DFT results

Within HSE06+D3(BJ), KNbO3 (C2/m) is found to have a calculated electronic band gap of 5.01 eV.
ordered Hf0.25Zr0.5Ti0.25O2 (Pm, #6) was studied in DFT-PBEsol, where its calculated electronic band gap equals 3.34 eV.
Within HSEsol, ordered PbZr0.5Ti0.5O3 (Imm2, #44) is found to have a calculated electronic band gap of 3.88 eV.
Within DFT (LDA), a two-dimensional crystal of zirconium tin platinum telluride Zr2SnPtTe8 is found to have a calculated electronic band gap of 0.00 eV.
Within HSE06@PBE, ordered TlCl0.5I0.5 (P4/mmm, #123) is found to have a calculated electronic band gap of 2.28 eV.
ordered Sc0.5Al1.5BN3 (Cm, #8) was studied in DFT (LDA), where its calculated electronic band gap equals 1.47 eV.
Within DFT-PBEsol, ordered In0.5Ga0.5As0.5Sb0.5 (Cm, #8) ((010) biaxial strain, ε = +1%) is found to have a calculated electronic band gap of 0.00 eV.
Measurements on Mn0.5Cd0.5S (alloy) find an optical gap of 2.24 eV (powder, direct-gap plot, (αhν)^2, diffuse reflectance Tauc plot). CdMnS2 (Cm) was studied in mBJ (remark: doubtful), where its calculated electronic band gap equals 2.48 eV.
Within HSE06@PBE, InAlSeTe (P3m1) is found to have a calculated electronic band gap of 1.03 eV.
Within PBEsol0, Cl1 Cs1 Ge1 I2 (Pmmm, #47) (in the unit cell of CsSnClI2) is found to have a calculated electronic band gap of 3.34 eV.
Measurements on unstrained CaPd2P2 (ThCr2Si2 type, I4/mmm) find a band gap of 0 eV (a metal, no gap). Within DFT-PBE, the calcium palladium phosphide CaPd2P2 (I4/mmm, #139) ((001) biaxial strain, ε = +1%) is found to have a calculated electronic band gap of 0.00 eV.
LiOH (anhydrous lithium hydroxide) (R3m, #160) (uniaxial [0001] strain of -4.5%) was studied in DFT-PBEsol, where its calculated electronic band gap equals 4.78 eV.